[r2SCAN+rVV10] 1T-HfTe₂ (P3̄m1): volume per atom = 30.9 Å³/atom
[a learned potential, on a structure that the potential relaxed and DFT didn't] Sr5HgP2F (I4/mcm): mean atomic volume of the structure optimised with a machine-learned potential and not with DFT = 28.53 Å³/atom, MLIP formation energy (MLIP-relaxed structure, no DFT relaxation) = -1.478 eV atom⁻¹, MLP-predicted formation energy with respect to competing phases for a structure relaxed by the MLP only, without DFT = 48 meV per atom